DFT results

## cubic intermetallic Pt₂ZrGa in Fm3̄m, cubic
r2SCAN results
cell volume per atom: 16.8 A^3/atom

## triclinic ZnGa₂Se₃S in P1, triclinic
r2SCAN results
G-modulus: 28.5 GPa
tensile modulus: 71.0 GPa
Poisson's ratio ν: 0.24
density: 4.81 g/cm^3
bulk modulus: 45.8 GPa
universal anisotropy index A^U: 0.87

## tetragonal calcium platinum zinc silicide Ca₂Pt₄ZnSi₃ in P4̄m2, tetragonal
r2SCAN results
calculated Eg: 0.00 eV

## tetragonal AgSO₄ in I4̄, tetragonal
HSE06 results
calculated minimum vertical gap between the valence and conduction bands: 2.08 eV

## tetragonal strontium gold oxide Sr₄Au₂O in I4/mmm, tetragonal
r2SCAN results
Bader partial charge averaged over Sr sites: 1.35 e
Bader partial charge averaged over Au sites: -1.92 e
Bader partial charge averaged over O sites: -1.56 e

## monoclinic intermetallic Pd₃Pt₂In₂ in C2/m, monoclinic
r2SCAN results
ε2 at 0.5 eV excluding the intraband (Drude) term: 81
ε2 at 0.75 eV excluding the intraband (Drude) term: 37
ε2 at 1 eV excluding the intraband (Drude) term: 25
ε2 at 1.25 eV excluding the intraband (Drude) term: 25
ε2 at 1.5 eV excluding the intraband (Drude) term: 21
ε2 at 2 eV excluding the intraband (Drude) term: 16

## HfSnS2 in R-3m
r2SCAN results
calculated Eg: 0.00 eV

## cubic intermetallic TiNbFe₄ in F4̄3m, cubic
r2SCAN results
unscreened Drude plasma frequency ħω_p: 3.52 eV
energy of the lowest plasmon mode: 9.68 eV
quasi-static Q_LSPR (−ε1/ε2) at 633 nm: 0.05
percentage of solar radiation absorbed by an opaque slab: 40 %
light transmittance τv of a 10 nm layer: 16 %
mean imaginary part of the interband dielectric function from 800 to 2500 nm: 40

## monoclinic sodium strontium thorium telluride Na₂SrThTe₄ in P2/m, monoclinic
r2SCAN+rVV10 shifted to the HSE06 gap results
589 nm refractive index along an indicatrix axis inclined at 44° to a: 2.71
refractive index n for 589 nm light polarised at 25° to the c axis: 2.91
refractive index for 589 nm light polarised parallel to the b-axis: 2.92

## orthorhombic intermetallic ZrAuZn₂ in Cmcm, orthorhombic
r2SCAN results
CIELAB lightness L*: 79
a* value: 0.00
colour coordinate b*: 2
C* (CIELAB color): 2

## monoclinic barium uranium oxide Ba₂UO₅ in C2/c, monoclinic
r2SCAN results
per-atom electron population of the occupied O(2p) states: 4.8
normalized first moment of the occupied O 2p projected density of states about the VBM: -1.71 eV

## AgZn8Ga2 in C2/m
r2SCAN results
formation enthalpy: 0.04 eV/atom

## KNaPb2F6 in P21/c
r2SCAN results
electron effective mass mn* (density of states): 0.90 m₀
electron effective density of states (Nc) at room temperature: 2.1e+19 per cm³
energy offset of the second conduction band from the first: 0.90 eV
effective mass (holes): 1.6 m₀
valence-band density-of-states effective mass: 2.4 m₀
effective density of states for holes at room temperature: 9.3e+19 per cm³

## Th6RuSn2 in P-62m
r2SCAN results
hyperbolic window width: 0.00 eV
mean imaginary part of the interband dielectric function from 800 to 2500 nm: 69

## tetragonal NdCuOTe in P4/nmm, tetragonal
r2SCAN results
density: 7.35 g/cm^3

## tetragonal intermetallic MgMoSn₄ in I4/mcm, tetragonal
r2SCAN results
plasma energy: 3.03 eV
r.m.s. Fermi speed: 3.25 ×10⁵ m/s
ρ·λ: 19.2 ×10⁻¹⁶ Ω m²
ωp,min: 2.57 eV
largest principal plasma frequency: 3.79 eV
figure of merit ρλ along the optimal transport axis: 12.5 ×10⁻¹⁶ Ω m²

## trigonal TlGd(SeO₄)₂ in P3̄m1, trigonal
r2SCAN results
magnetization: 0.36 T

## MnInZrSe3 in Cmcm
r2SCAN results
mean atoms-in-molecules (AIM) basin volume for Mn: 13.3 Å³
mean atoms-in-molecules (AIM) basin volume for In: 27.3 Å³
mean atoms-in-molecules (AIM) basin volume for Zr: 14.3 Å³
mean atoms-in-molecules (AIM) basin volume for Se: 30.2 Å³

## chalcopyrite CdSiAs2 in I-42d
r2SCAN results
electron effective mass mn* (density of states): 0.082 m₀
electron effective density of states (Nc) at room temperature: 5.9e+17 per cm³
energy offset of the second conduction band from the first: 0.29 eV
effective mass (holes): 0.29 m₀
valence-band density-of-states effective mass: 0.31 m₀
effective density of states for holes at room temperature: 4.4e+18 per cm³

## trigonal calcium indium molybdenum fluoride CaInMoF₆ in P3̄1c, trigonal
r2SCAN+U results
electron effective mass mn* (density of states): 1.5 m₀
electron effective density of states (Nc) at room temperature: 4.4e+19 per cm³
separation between the lowest conduction band and the next one of the same spin: 0.31 eV
energy separation to the opposite-spin conduction band minimum: 0.21 eV
effective mass (holes): 2.1 m₀
valence-band density-of-states effective mass: 2.0 m₀

## orthorhombic intermetallic FePd₅Cu₆ in Immm, orthorhombic
r2SCAN results
minimum Pd–Cu interatomic distance: 2.56 angstrom
minimum Fe–Cu interatomic distance: 2.62 angstrom

## monoclinic rubidium tin sulfide Rb₂SnS₃ in C2/m, monoclinic
r2SCAN+rVV10 results
main component Vzz of the EFG tensor at Sn: -14.2 ×10²¹ V/m²
η of the EFG at Sn: 0.88

## Ca2Au9Ga3 in C222
r2SCAN results
ε2 at 0.5 eV excluding the intraband (Drude) term: 139
ε2 at 0.75 eV excluding the intraband (Drude) term: 88
ε2 at 1 eV excluding the intraband (Drude) term: 54
ε2 at 1.25 eV excluding the intraband (Drude) term: 33
ε2 at 1.5 eV excluding the intraband (Drude) term: 29
ε2 at 2 eV excluding the intraband (Drude) term: 15

## tetragonal strontium tin nitride SrSnN in P4/nmm, tetragonal
r2SCAN results
CIELAB lightness L*: 75
a* value: 10
colour coordinate b*: 19
C* (CIELAB color): 21

## hexagonal intermetallic Ca₃AuAl₃Sn₂ in P6̄2m, hexagonal
r2SCAN results
unscreened Drude plasma frequency ħω_p: 2.31 eV
minimum unscreened plasma energy over polarizations: 2.23 eV
energy of the lowest plasmon mode: 13.36 eV
percentage of solar radiation absorbed by an opaque slab: 43 %
light transmittance τv of a 10 nm layer: 18 %
hyperbolic window width: 0.00 eV

## Tl2Ni3PtSe6 in P-3m1
r2SCAN results
formation enthalpy: -0.43 eV/atom

## tetragonal Ba₂GeTe₂F₂ in P4̄m2, tetragonal
r2SCAN+rVV10 results
electron effective mass: 0.33 m₀

## La2SbTe in Pmmn
r2SCAN+rVV10 results
Re(ε) at 633 nm: 8.2
Im(ε) at 633 nm: 5.2

## Ni2Pd2Pt in Immm
r2SCAN results
Ni-3d N(EF) per eV per Ni atom: 1.45
Pd-4d N(EF) per eV per Pd atom: 0.74
Pt-5d N(EF) per eV per Pt atom: 0.52

## cubic strontium tin ruthenium oxide Sr₂SnRuO₆ in Fm3̄m, cubic
r2SCAN results
largest spin magnetic moment in an atom-centered sphere: 1.08 μB

## tetragonal calcium copper gold silicide CaCuAuSi₂ in I4̄m2, tetragonal
r2SCAN results
G-modulus: 51.3 GPa
tensile modulus: 132 GPa
Poisson's ratio ν: 0.29
density: 6.79 g/cm^3
bulk modulus: 102 GPa
universal anisotropy index A^U: 0.35

## K3(HF)2(HSO4)(SO4) in C2
r2SCAN results
calculated Eg: 6.40 eV